Calculations on Al2Cu3Fe3 (R-3m) with SevenNet-0 (machine-learned potential) yield an elastic constant C44 of 31.45 GPa.
Calculations on an ultrathin sheet of indium monoselenide (R3m) (1 ML) with PBE+D3(BJ) yield a cleavage energy of 0.31 J/m².